Computed values

DFT-r2SCAN gives the neutral H interstitial in cubic K2NaCoN6O12 [Fm-3] (44-atom supercell) (remark: doubtful) a computed max. energy gap near EF of 1.460 eV.

SCAN+rVV10 gives the neutral H interstitial in trigonal BaSbAsO6 [P312] (27-atom supercell) a computed max. energy gap near EF of 2.095 eV and a computed HOMO-LUMO energy gap ΔEHL of 0.660 eV.